First-principles data

Compound & Symmetry & Case & Method & Substitution energy [eV] \\
\hline
trigonal Y$_3$AuZn$_2$ & No. 164 & point defect $\mathrm{Ag_{Au}}$, 1 in every 6 substituted & DFT (r2SCAN) & 1.20 \\
ZrPt2Se6 & P-3m1 & Hf substituting for Zr, 1 in 4 & r2SCAN+D3(BJ) & 0.05 \\
PtCu2Al & I-4m2 & Si substituting for Al, 1 in 8 & DFT (r2SCAN) & 0.94 \\
rhombohedral Al$_2$PAs & No. 146 & point defect $\mathrm{Si_{P}}$ (site 1 of 2), 1 in every 8 substituted & MACE-MPA-0 (machine-learned potential) & 1.50 \\